Computed values

1. CoAg2Sr2O2Se2 (space group I4/mmm): MACE-MPA-0 (machine-learned potential) volume 18.8 Å³ per atom
2. ZnCu2Si2 (space group C2/m), +2% biaxial strain in the (001) plane: HSEsol volume 14.8 Å³ per atom
3. InPd3AuNi (space group P-6m2): GGA-PBEsol volume 15.3 Å³ per atom
4. ordered Cd0.25Hg0.75Te (space group Pmn2_1), -2.25% biaxial strain in the (001) plane: Stillinger-Weber (force field) volume 32.9 Å³ per atom